Calculated properties

Within DFT-PBEsol, a substitutional Ba impurity at the Ce site in CeMnNi₄ in F-43m (1/4 substitution) is found to have a density of states within about 0.4 eV of the Fermi energy of 0.983 states/eV per atom, a spin polarisation of the electronic states near the Fermi level of -33.68 %, a net spin magnetisation per cell of 20.85 Bohr magnetons and a highest spin magnetic moment among all atomic sites of 3.841 Bohr magnetons.
Within DFT-HSE06, the (11-20) surface of UHg2 in P6/mmm (5.1 Å film) (remark: doubtful: it includes the strain energy of another functional's geometry) is found to have a surface energy of 0.8 J/m^2.
Within DFT-r2SCAN, a neutral Cd vacancy (site 2 of 3) in Cd₃Se₂Te in Fdd2 (supercell size: 24 atoms) is found to have a mean radial displacement of the defect's first coordination shell (positive outward) of -0.418 Å and a maximum change in position of a host atom of 1.004 Å.
Within OFR2, CaLaAgSe₃ in P2₁/m is found to have an effective mass of electrons of 0.53 m0.
The (10-11) surface of Sc4Ir2Pt in R-3m (7.7 Å film) was studied in DFT-PBEsol, where its surface energy equals 1.8 J/m^2.
half-Heusler TiIrAs in F-43m was studied in MACE-MPA-0 (machine-learned potential), where its mean atomic volume equals 18 A^3/atom.
The (11-20) facet of ScPtNiGa in P-6m2 (d_slab = 8.3 Å) was studied in DFT-r2SCAN, where its avg. NN distance r_NN equals 2.519 Å, its slab thickness between the outermost nuclei equals 6.258 Å and its minimum interatomic distance equals 2.413 Å.
CrMnFeNi5 in Immm was studied in PBEsol+SOC (remark: doubtful), where its total magnetic moment per atom equals 0.7 μ_B/atom.
Within DFT-r2SCAN, a neutral W vacancy (site 6 of 6) in ZrTaW14 in Cmmm (32-atom cell) is found to have a density of states within about 0.4 eV of the Fermi energy of 0.482 states/eV per atom.
Within DFT-r2SCAN, Hf₃Ti₂Pt₃ in P6₃/mcm is found to have a density of states within about 0.4 eV of the Fermi energy of 0.802 states/eV per atom.
Within optB88-vdW, Pd3S4 in Fd-3m is found to have a density of states within about 0.4 eV of the Fermi energy of 0.457 states/eV per atom.
Within DFT (LDA), the (110) facet of Ni₅Ga₄Al in P4/mmm (d_slab = 8.2 Å) is found to have a work function φ of 4.9 eV.
The (010) facet of Co₄Ni in Immm (d_slab = 3.5 Å) was studied in DFT-r2SCAN, where its total magnetic moment per atom equals 1.7 μ_B/atom.
Within DFT-PBEsol, the (100) facet of Ba₃Ge₄ in Immm (d_slab = 10.6 Å) is found to have a surface energy of 0.5 J/m^2.
Within r²SCAN+D3(BJ)-ATM, trizinc divanadate in R-3m is found to have an effective mass of electrons of 3.58 m0.
The (001) facet of SrCa₂Te₃ in Immm (d_slab = 20.4 Å) was studied in LDA (VWN) (remark: doubtful: it includes the strain energy of another functional's geometry), where its surface energy equals 0.8 J/m^2.
Ga substituting for Al (next to 8 Al and 6 Mo) in Mo4Al3 in I4/mmm (1 in 15) was studied in PET-OMAD-S (machine-learned potential), where its substitutional energy equals 0.2 eV.
Within SOGGA, TaNbWVS₈ in Pmm2 (remark: doubtful) is found to have a total magnetic moment per atom of 0.1 μ_B/atom.
kesterite-type Cu₂ZnGeTe₄ was studied in TPSSh (remark: doubtful), where its calculated largest eigenvalue gap in the neighborhood of the Fermi level equals 0.390 eV.
A 2D form of Ge₂SeTe in Pmc2₁ (3 monolayers) was studied in r²SCAN+rVV10 (remark: doubtful: the cells may differ in a second way, such as a distortion that only some of them made, so their differences needn't come from the stated change), where its average interlayer distance d equals 6.012 Å.
Within DFT-PBEsol, the (001) facet of Pd₃AgZn in C2/m (d_slab = 21.1 Å) is found to have a surface energy of 1.6 J/m^2.
YNbIr₂Sb₂ in Pmn2₁ was studied in DFT-HSE06, where its calculated min. direct gap equals 1.723 eV and its orientationally averaged effective hole mass (harmonic average) equals 0.501 m0.
Ba2Ru2AsPF2 in Imma was studied in PET-MAD-S 1.6 (machine-learned potential), where its bulk modulus equals 70 GPa.
Ba₃Hf₂MnO₉ in P-3m1 was studied in HSEsol, where its calculated largest eigenvalue gap in the neighborhood of the Fermi level equals 3.477 eV, its calculated HOMO-LUMO gap equals 3.477 eV and its highest spin magnetic moment among all atomic sites equals 2.955 Bohr magnetons.
Within DFT-HSE06, Sr₄PdAu₇Sn₂Ge₆ in I-42m is found to have a calculated band gap E_g of 0.0 eV.
The (11-20) facet of ZrCrAlC in P-6m2 (d_slab = 7.7 Å) was studied in MACE-MPA-0 (machine-learned potential), where its surface energy equals 1.8 J/m^2.
A neutral S vacancy (site 3 of 4) in NbW2MoS8 in Imm2 (24-atom cell) was studied in optB88-vdW, where its density of states within about 0.4 eV of the Fermi energy equals 0.362 states/eV per atom.
Au5CuNi3 in Fmm2 was studied in SevenNet-0 (machine-learned potential) (remark: doubtful: it relaxed to a cell whose proportions differ from the given one's by over 8%), where its G_VRH equals 20.45 GPa, its Hill Young's modulus E_H equals 58.64 GPa, its ω_max(Γ) of the simulation cell equals 183.4 cm-1, its mixing enthalpy with respect to I4/mmm Au₅Cu₄ and I4/mmm Au₅Ni₄ equals 4.333 meV per atom, its Voigt-Reuss-Hill Poisson ratio ν_VRH equals 0.434 and its aggregate compressional wave velocity V_P equals 3.423 km/s.
Within DFT-PBEsol, the (110) facet of Fe₅Co₃PdNi in P4mm (d_slab = 7.6 Å) is found to have an avg. NN distance r_NN of 2.385 Å, a slab thickness between the outermost nuclei of 5.940 Å and a minimum interatomic distance of 2.301 Å.
A (10-11)-cut slab of PtAg (thickness ≈ 9 Å, indexed as {20-21} in the underlying hexagonal cell, Cu substituted for the outermost Ag) was studied in DFT (LDA), where its density of states within about 0.2 eV of the Fermi energy equals 0.816 states/eV per atom.
LiBaBi in P6₃/mmc was studied in DFT-HSE06, where its mean atomic volume equals 33 A^3/atom.
The (11-20) facet of LuTlPo₂ in R-3m (d_slab = 13.2 Å) was studied in DFT-PBEsol, where its surface energy equals 0.5 J/m^2.